NaFeAlH6 (sodium iron aluminum hydride) (P312), neutral F interstitial (F_{i}), simulation box of 72 atoms; WC (remark: doubtful: the cell's symmetry or starting geometry may have kept it from a lower structure); largest on-site spin moment: 0.165 μ_B
Cu3SbS4 (Pmn21), Te substituting for Sb, 1 in 4; WC; DOS within ~0.4 eV of EF: 0.361 states/eV per atom
BaSr2O3 (barium strontium oxide) (Immm); HSE; computed minimum direct energy gap: 3.942 eV
Ba3Au (Cmcm), (110) surface, 8.4 Å film; TM; workfunction: 2.36 eV
CaBi2F8, (100) film, about 8 Å thick (on the ordered crystal's own axes), with Cl for the outermost F; HISS; ionization potential (IP): 6.69 eV
Sc2Ir3Ga (P-3m1); r²SCAN; enthalpy of formation: -0.95 eV/atom
CaNiN (calcium nickel nitride) (P42/mmc), Co-on-Ni substitution (Co_{Ni}), on 1 of 8 sublattice sites; PET-OMat-S (machine-learned potential); energy of substitution: 0.19 eV
B11 TiAg(101) surface, 13.5-Å-thick slab; HISS (remark: doubtful: it includes the strain energy of another functional's geometry); γ_surf: 1.93 J m⁻²
A15 Mo3Pt (Pm-3n), Nb substituting for Mo, 1 in 24; r²SCAN; energy of substitution: -0.59 eV
WIr2Al8 intermetallic (Immm), (001) surface plane, 11.0-Å-thick slab; r²SCAN; workfunction: 4.79 eV
Mn3Si (trimanganese silicide) (Pmmn), (001) surface plane, 4.2-Å-thick slab; GGA-PBEsol (remark: doubtful: the cells may differ in a second way, such as a distortion that only some of them made, so their differences needn't come from the stated change); separation of the film's two opposite outermost atomic planes: 2.605 Å
PtNi3GeSi3 (R3), neutral Pt vacancy (V_{Pt}), 32-atom supercell, elemental reference states; LDA (remark: doubtful: it includes the strain energy of another functional's geometry); defect formation enthalpy ΔHf: 1.12 eV
Li4RuH6 (lithium ruthenium hydride) (R-3c), neutral Li vacancy (V_{Li}) (6-fold site), 44-atom supercell, elemental reference states; GGA-PBEsol; defect formation enthalpy ΔHf: 2.79 eV
PuPt intermetallic (Cmcm); GAM; DOS within ~0.4 eV of EF: 3.038 states/eV per atom; spin polarisation in the vicinity of the Fermi level: 92.98 %; largest on-site spin moment: 5.524 μ_B
Ag4Cu intermetallic (I4/m), (101) surface plane, 10.0-Å-thick slab; SevenNet-0 (machine-learned potential); γ_surf: 0.96 J m⁻²
Mg2Cd3Se3Te2(11-20) surface (R3m), 4.4-Å-thick slab; HSE; mean nearest-neighbor separation: 2.593 Å; separation of the film's two opposite outermost atomic planes: 3.034 Å; minimum interatomic distance: 2.494 Å
SrRh2Sn2 intermetallic (Cmme); N12; DOS within ~0.4 eV of EF: 0.600 states/eV per atom
B1 cadmium selenide, Bi-on-Cd substitution (Bi_{Cd}), on 1 of 16 sublattice sites; GGA-PBEsol (remark: doubtful); energy of substitution: -0.22 eV
tetragonal silver tantalate(100) surface, 8.3-Å-thick slab; MACE-MPA-0+D3(BJ) (machine-learned potential); γ_surf: 1.26 J m⁻²
Ba2SnTiO6 (Fm-3m); GGA-PBEsol; lattice constant a: 8.094 Å; density: 6.729 g cm⁻³; mean nearest-neighbor separation: 2.160 Å; avg. distance from Ba to its 12 NNs: 2.862 Å
SrNi5P2 (strontium nickel phosphide) (Immm), (100) surface plane, 9.1-Å-thick slab; r²SCAN; workfunction: 3.69 eV
SrW2O6 (strontium tungsten oxide) (C2/m), (010) surface plane, 8.8-Å-thick slab; r²SCAN; EA: 4.18 eV
Ti3VO8 (P2/m), N substituting for O (site 4 of 4), 1 in 32; r²SCAN+D3(BJ); total spin moment ms of the cell: 3 μ_B; largest on-site spin moment: 0.852 μ_B
LaAuGa2 intermetallic (Cmcm); HSEsol+SOC; computed bandgap: 0.00 eV